Calculated properties

LiNbO3-type zinc metastannate by r2SCAN+D3(BJ) -> energy of formation -1.8 eV/atom
rhombohedral ScAgTe2 [R3m] by revTPSS (remark: doubtful: it includes the strain energy of another functional's geometry) -> energy of formation -0.8 eV/atom
rhombohedral ScMg3AlO6 [R3m] by r2SCAN meta-GGA -> energy of formation -3.2 eV/atom
orthorhombic ordered CdCl1.5Br0.5 [Pmm2] by r2SCAN+D3(BJ) -> energy of formation -1.3 eV/atom
monoclinic Rb4H4TeSSe2 [Cm] by r2SCAN+D3(BJ)-ATM+SOC -> energy of formation -0.8 eV/atom
ZrTiPtSe6 [P3m1] by r2SCAN meta-GGA (remark: doubtful: it includes the strain energy of another functional's geometry) -> energy of formation -1.1 eV/atom
orthorhombic ordered CaZnSi0.25Ge0.75 [Imm2] by PET-OMat-S (machine-learned potential) -> energy of formation -0.5 eV/atom
tetragonal Nb3Pt2 [I4/mmm] by DFT-LDA (remark: doubtful: it includes the strain energy of another functional's geometry) -> energy of formation -0.5 eV/atom
orthorhombic ordered InGa0.5Al0.5NP [Amm2] by PET-OMAD-S (machine-learned potential) -> energy of formation -0.2 eV/atom
trigonal ZrNb2Si2C5 [P3m1] by MS-PBEl -> energy of formation 0.0 eV/atom
hexagonal ordered Mg2RhSn0.5Ge0.5 [P-6m2] by OFR2 -> energy of formation -0.4 eV/atom
CdGaSbTe [R3m] by DFT (PBEsol) -> energy of formation -0.2 eV/atom
ZnCd2STe2 [C222] by r2SCAN meta-GGA -> energy of formation -0.5 eV/atom
tetragonal Be4CdS5 [I-4m2] by DFT (PBEsol) -> energy of formation -1.0 eV/atom
tetragonal HfZr2Al [P4/mmm] by vdW-DF-cx (remark: doubtful: it includes the strain energy of another functional's geometry) -> energy of formation -0.3 eV/atom
monoclinic Hg2AtBr3 [Cm] by r2SCAN+D3(BJ) -> energy of formation -0.7 eV/atom
trigonal K3ScNb2O8 [P-3m1] by SCAN+rVV10 -> energy of formation -2.9 eV/atom
RhNi2Ag3 [P4/mmm] by DFT-LDA -> energy of formation 0.3 eV/atom
rhombohedral Sr2IrNi [R3m] by rVV10 -> energy of formation -0.2 eV/atom
triclinic ordered AuAlSe1.5S0.5 [P1] by rMS-RPBEl -> energy of formation -0.5 eV/atom
tetragonal K2GaF5 [P4/mmm] by r2SCAN+SOC -> energy of formation -3.0 eV/atom
cubic Co7Cu [Fm-3m] by DFT (PBEsol) -> energy of formation 0.1 eV/atom
TiPd7 [Fm-3m] by SCAN+rVV10 (remark: doubtful: it includes the strain energy of another functional's geometry) -> energy of formation -0.3 eV/atom
tetragonal AgCuGa2 [I-4m2] by SCAN (remark: doubtful: it includes the strain energy of another functional's geometry) -> energy of formation 0.1 eV/atom